Computed values

* Sc2Ga2AlN5 [R3m]: PBEsol hole mass (harmonic mean over directions) 0.674 m_e
* SnSiC2 [P3m1], +1.2% biaxial strain in the (0001) plane: PBE hole mass (harmonic mean over directions) 0.440 m_e, energy relative to the unstrained cell 3.979 meV/atom, mean in-plane stress, positive in tension 4.269 GPa
* HfSiC2 [P3m1], -1.5% biaxial strain in the (11-20) plane, other dimensions held: PBE+SOC (remark: doubtful) hole mass (harmonic mean over directions) 0.806 m_e
* GeBi2Sb2Te7 [P3m1], -0.8% biaxial strain in the (0001) plane: rev-vdW-DF2 (remark: doubtful: the gap is so narrow that the bands may be inverted) hole mass (harmonic mean over directions) 0.061 m_e
* Ta3NbO10 [Pm], at 20 GPa: PBEsol hole mass (harmonic mean over directions) 1.808 m_e
* B3N2P [Cm], -1.2% uniaxial strain along [010]: PBEsol (remark: doubtful) hole mass (harmonic mean over directions) 0.403 m_e
* HfZr2SiO8 [I-4]: r2SCAN hole mass (harmonic mean over directions) 2.132 m_e
* Sc2YGa3N6 [Cm]: PBE hole mass (harmonic mean over directions) 0.470 m_e
* HfSi2O6 [C2], +1.6% biaxial strain in the (001) plane: SCAN hole mass (harmonic mean over directions) 3.576 m_e, energy relative to the unstrained cell 1.083 meV/atom, mean in-plane stress, positive in tension 1.049 GPa
* NaLaHfTiO6 [F-43m]: r2SCAN (remark: doubtful) hole mass (harmonic mean over directions) 1.396 m_e
* In2Ga3AlN6 [Cm], -3% biaxial strain in the (001) plane: PBEsol hole mass (harmonic mean over directions) 0.355 m_e, energy relative to the unstrained cell 22.01 meV/atom, mean in-plane stress, positive in tension -9.616 GPa
* AgNa3O2 [R-3m]: PBEsol (remark: doubtful) hole mass (harmonic mean over directions) 2.883 m_e